Compound  Space group  Theory  Result
Rh₃Ni₃Hf₂  #47  r²SCAN  magnitude of the Ni spin magnetic moment with spin-orbit coupling 0.52 μB; magnitude of the Rh spin magnetic moment with spin-orbit coupling 0.27 μB; net spin magnetic moment including spin–orbit interaction 1.87 μB per formula unit
Fe₃PuB₄O₁₂  #5  r2SCAN+U  magnitude of the Fe spin magnetic moment with spin-orbit coupling 4.02 μB; magnitude of the Pu spin magnetic moment with spin-orbit coupling 4.24 μB
AuFeF₆  #148  r2SCAN+U  magnitude of the Fe spin magnetic moment with spin-orbit coupling 4.00 μB; magnitude of the Au spin magnetic moment with spin-orbit coupling 0.96 μB; net spin magnetic moment including spin–orbit interaction 3.06 μB per formula unit
NpPb₂K₃S₆  #12  r2SCAN+rVV10  magnitude of the Np spin magnetic moment with spin-orbit coupling 2.21 μB
GaUI4  C2/m  r2SCAN+rVV10  magnitude of the U spin magnetic moment with spin-orbit coupling 2.71 μB; net spin magnetic moment including spin–orbit interaction 2.90 μB per formula unit
Pt₃MnLa₂Sb₄  #115  r²SCAN  magnitude of the Mn spin magnetic moment with spin-orbit coupling 3.92 μB
Sn₅AlMn₆Zr  #187  r²SCAN  magnitude of the Mn spin magnetic moment with spin-orbit coupling 3.49 μB
MoVTaO₆  #163  r2SCAN+U  magnitude of the V spin magnetic moment with spin-orbit coupling 1.49 μB; magnitude of the Mo spin magnetic moment with spin-orbit coupling 1.28 μB; net spin magnetic moment including spin–orbit interaction 4.00 μB per formula unit
Pt₂Ni₃  #2  r²SCAN  magnitude of the Ni spin magnetic moment with spin-orbit coupling 0.91 μB; magnitude of the Pt spin magnetic moment with spin-orbit coupling 0.31 μB; net spin magnetic moment including spin–orbit interaction 3.12 μB per formula unit
SnAgK₂Cl₈  #2  r2SCAN+rVV10  magnitude of the Ag spin magnetic moment with spin-orbit coupling 0.38 μB
CuPt₆Ni  #12  r²SCAN  magnitude of the Ni spin magnetic moment with spin-orbit coupling 1.00 μB; magnitude of the Pt spin magnetic moment with spin-orbit coupling 0.21 μB; net spin magnetic moment including spin–orbit interaction 2.19 μB per formula unit
RbRa4O5  C2/m  r²SCAN  magnitude of the O spin magnetic moment with spin-orbit coupling 0.17 μB; net spin magnetic moment including spin–orbit interaction 0.86 μB per formula unit
PaInTlCl₆  #163  r2SCAN+rVV10  magnitude of the Pa spin magnetic moment with spin-orbit coupling 0.85 μB; net spin magnetic moment including spin–orbit interaction 0.93 μB per formula unit
PaAg₂Cs₂Se₄  #12  r2SCAN+rVV10  magnitude of the Pa spin magnetic moment with spin-orbit coupling 0.91 μB
V₂CrTe₄  #8  r²SCAN  magnitude of the Cr spin magnetic moment with spin-orbit coupling 3.34 μB; magnitude of the V spin magnetic moment with spin-orbit coupling 2.31 μB; magnitude of the Te spin magnetic moment with spin-orbit coupling 0.16 μB; net spin magnetic moment including spin–orbit interaction 8.06 μB per formula unit
PuLa₃Rb₄O₈  #166  r2SCAN+U  magnitude of the Pu spin magnetic moment with spin-orbit coupling 4.27 μB; net spin magnetic moment including spin–orbit interaction 4.85 μB per formula unit
Fe2Pd6Sb  Fmmm  r²SCAN  magnitude of the Fe spin magnetic moment with spin-orbit coupling 3.46 μB
Mn₃Hf  #156  r²SCAN  magnitude of the Hf spin magnetic moment with spin-orbit coupling 0.17 μB
Fe₂La₅Te₂  #64  r2SCAN+rVV10  magnitude of the Fe spin magnetic moment with spin-orbit coupling 2.71 μB
Pt₂Pd₂Fe₃  #12  r²SCAN  magnitude of the Fe spin magnetic moment with spin-orbit coupling 3.24 μB; magnitude of the Pd spin magnetic moment with spin-orbit coupling 0.22 μB; magnitude of the Pt spin magnetic moment with spin-orbit coupling 0.40 μB; net spin magnetic moment including spin–orbit interaction 10.60 μB per formula unit
Mn₆NbHf₅  #71  r²SCAN  magnitude of the Nb spin magnetic moment with spin-orbit coupling 1.00 μB; net spin magnetic moment including spin–orbit interaction 14.85 μB per formula unit
Mn₂Tl₃I₈  #12  r2SCAN+U+rVV10  magnitude of the Mn spin magnetic moment with spin-orbit coupling 4.47 μB; net spin magnetic moment including spin–orbit interaction 9.14 μB per formula unit
AcCe₂Cs₃Te₆  #12  r2SCAN+rVV10  magnitude of the Ce spin magnetic moment with spin-orbit coupling 1.04 μB
PuPaSe₄  #123  r2SCAN+rVV10  magnitude of the Pa spin magnetic moment with spin-orbit coupling 0.15 μB; magnitude of the Pu spin magnetic moment with spin-orbit coupling 4.59 μB; net spin magnetic moment including spin–orbit interaction 4.80 μB per formula unit
Ta2Fe3Ga  P63/mmc  r²SCAN  magnitude of the Ta spin magnetic moment with spin-orbit coupling 0.20 μB; magnitude of the Fe spin magnetic moment with spin-orbit coupling 2.24 μB
PtFr₂O₂  #139  r2SCAN+rVV10  magnitude of the Pt spin magnetic moment with spin-orbit coupling 0.67 μB; magnitude of the O spin magnetic moment with spin-orbit coupling 0.44 μB
Na2UNpO6  P21/c  r2SCAN+U  magnitude of the U spin magnetic moment with spin-orbit coupling 0.83 μB; magnitude of the Np spin magnetic moment with spin-orbit coupling 1.67 μB
CuPt₆Mn₅  #71  r²SCAN  magnitude of the Mn spin magnetic moment with spin-orbit coupling 4.01 μB
V₂TaTiO₆  #1  r2SCAN+U  magnitude of the Ti spin magnetic moment with spin-orbit coupling 0.67 μB; magnitude of the V spin magnetic moment with spin-orbit coupling 2.09 μB
GaNiPt₂  #123  r²SCAN  magnitude of the Ni spin magnetic moment with spin-orbit coupling 0.68 μB; net spin magnetic moment including spin–orbit interaction 0.84 μB per formula unit
ZrCoIrZn  F-43m  r²SCAN  magnitude of the Co spin magnetic moment with spin-orbit coupling 1.35 μB
AlPt₁₅Mn₄  #123  r²SCAN  magnitude of the Mn spin magnetic moment with spin-orbit coupling 4.05 μB; net spin magnetic moment including spin–orbit interaction 18.08 μB per formula unit